First-principles data

- Sn at the Σ17 (530)[001] symmetric tilt grain boundary in bcc Mo, substituting for Mo 1.9 Å from the boundary plane, one solute atom per 0.87 nm²: r²SCAN (remark: this method missed its lab check) segregation energy from substitutional solution in bulk molybdenum (negative when the solute is bound) -0.71 eV